compound	system	theory	remark	¹¹⁵In nuclear quadrupole coupling constant (C_Q) [MHz]
In-Ga-O in the amorphous phase (In:Ga at. ratio 2:1)	In atom (bonded to 6 O; 3.43 Å from the defect) at an O vacancy (charge +2; the missing O was bonded to 3 In; nearest metals In at 2.2 Å, In at 2.3 Å, In at 2.5 Å, In at 3.4 Å and In at 3.4 Å)	LAK on r²SCAN geometries	such values missed their lab check, which had only other elements; a learned potential made the glass	-229